DFT results

InGaAs2, recoiling Ga atom, CuAu-ordered zinc blende structure, bonded to 4 As, 144-atom cell at 0 K, kicked about 3° off [100], 51° from pointing at a bonded neighbour, on a line that passes 1.9 Å from the As atom 4.5 Å ahead, one trajectory after a recoil of 17.2 eV; r²SCAN molecular dynamics; shortest Ga-In interatomic distance in the supercell during the trajectory: 2.84 angstrom; minimum In–In distance reached in the cell: 3.39 angstrom